Computed values

cubic Nb2Ta in No. 227 (with the lattice vectors of TaV2) was studied in DFT (LDA), where its electronic density of states near the Fermi level (within about 0.2 eV) equals 0.552 states/eV per atom.